Calculated properties

Task: estimate the DFT-r2SCAN result for PrRu₂Si₂ (praseodymium ruthenium silicide) (I4/mmm).
Answer: resistivity at 300 K of a square wire 8 nm wide in r2SCAN 19.6 μΩ cm

Q: What does DFT-r2SCAN give for intermetallic ReRh (Pmma)?
A: The resistivity at 300 K of a square wire 8 nm wide in r2SCAN is 12.5 μΩ cm.

Q: What does DFT-r2SCAN give for γ-MoC (P-6m2)?
A: The resistivity at 300 K of a square wire 8 nm wide in r2SCAN is 22.5 μΩ cm.

Q: What does DFT-r2SCAN give for intermetallic ScPtAl (Pnma)?
A: The resistivity at 300 K of a square wire 8 nm wide in r2SCAN is 37.4 μΩ cm.

Task: estimate the DFT-r2SCAN result for Zr₂AlN MAX phase.
Answer: resistivity at 300 K of a square wire 8 nm wide in r2SCAN 37.4 μΩ cm